Calculated properties

[HSE06//r2SCAN+rVV10] previously adsorbate-free (-111) face of monoclinic-phase HfO2 in which 3.1 oxygen atoms per nm² have been exchanged for sulfur, 1.31 nm² cell: VBM of the upper half of the slab vs. vacuum = -6.66 eV, conduction band minimum of the slab's upper half relative to vacuum = -2.97 eV